Calculated properties

CuZnInSe3 [#8] by DFT (PBEsol) -> bulk modulus 63 GPa
MgLaPd [#189] by DFT (PBEsol) -> density of states within about 0.2 eV of the Fermi level 0.703 states/eV per atom